Hf3C2N (I4/mmm) by optB88-vdW => V/N 12.3 Å3/atom
Cd5SSe3Te (R3m), -1.2% [11-20] uniaxial strain by HSE06 => V/N 29.3 Å3/atom